## NiAs-type chromium(II) telluride
HSE results
remark: doubtful: it includes the strain energy of another functional's geometry
ΔE$_{f}$: -0.41 eV per atom

## Ga$_{2}$S$_{2}$Te [#109], under biaxial strain of -3% in the (110) plane, other dimensions fixed
HSE results
calculated minimum direct band gap: 3.016 eV

## Te2SeSO8 [Cm]
MN15 results
calculated energy gap: 6.08 eV

## GePb$_{11}$ [#157]
r²SCAN results
ΔE$_{f}$: 0.22 eV per atom

## Ta$_{2}$BaS$_{6}$ [#12]
r2SCANh results
calculated minimum direct band gap: 2.194 eV

## AlZn$_{3}$ScO$_{6}$ [#160]
SevenNet-0 (machine-learned potential) results
G$_{H}$: 52.07 GPa
Young's modulus (Voigt–Reuss–Hill average): 140.3 GPa
elastic stiffness c11: 225.0 GPa
elastic stiffness c12: 123.3 GPa
elastic stiffness c13: 105.5 GPa
elastic stiffness c33: 258.8 GPa

## C$_{4}$Br$_{2}$F$_{6}$Te [#15], at 4.5 gigapascals
CAM-B3LYP+SOC results
calculated energy gap: 6.04 eV

## CaAs [#194], NiAs-type before relaxation
r2SCAN+D3(BJ) results
remark: doubtful: it includes the strain energy of another functional's geometry
ΔE$_{f}$: -0.96 eV per atom

## AlGaIn5N7 [R3m]
r²SCAN results
atomic volume: 11.6 Å^3/atom

## V$_{4}$Co$_{3}$SrO$_{12}$ [#204], in the CaCo$_{3}$V$_{4}$O$_{12}$ lattice
r²SCAN results
magnetic moment: 0.65 μB/atom

## Ga$_{2}$Pd$_{4}$Mg$_{3}$ [#164], -2.4% (0001) biaxial strain
HSE results
density of states within about 0.2 eV of the Fermi energy: 0.299 states/eV per atom
mean in-plane stress σ$_{∥}$ (positive = tensile): -6.359 GPa

## BiPb$_{4}$SbBr$_{2}$ [#2]
LAK results
remark: doubtful: it includes the strain energy of another functional's geometry
energy difference ΔE with respect to the P2/m ordered configuration: 71.96 meV/atom